intermetallic FeCo3Al2 (space group P4/mmm, No. 123) by r2SCAN -> L* value 78, a* 1, b* -2, CIELAB chroma 3
SrAgSbS3 (space group P21/m) by r2SCAN -> mean Ag Bader volume 18.7 Å3, mean Sr Bader volume 19.4 Å3, mean Sb Bader volume 20.2 Å3, mean S Bader volume 29.1 Å3